First-principles data

Compound & System & Method & Remark & Thermodynamic charge-state transition energy (+2/+1) measured from the valence band top of amorphous Hf$_{0.5}$Zr$_{0.5}$O$_2$ [eV] & Separation between the amorphous Hf$_{0.5}$Zr$_{0.5}$O$_2$ conduction-band edge and the +2/+1 trap level, E$_C$ − E$_t$ [eV] & Thermodynamic charge-state transition energy (+2/+1) measured from the valence band top of amorphous SiO$_2$ [eV] & Separation between the amorphous SiO$_2$ conduction-band edge and the +2/+1 trap level, E$_C$ − E$_t$ [eV] \\
\hline
interstitial H near the interface of amorphous Hf0.5Zr0.5O2 on amorphous SiO2 & 4.5 Å into the amorphous Hf0.5Zr0.5O2 from interface 1, bonded to 1 O at charge +2, bonded to 1 Hf + 1 Zr at charge -2 & HSE06 & one site in one model; the glass itself may hold the carrier; this method missed its lab check & 0.25 & 5.06 & 0.95 & 6.52 \\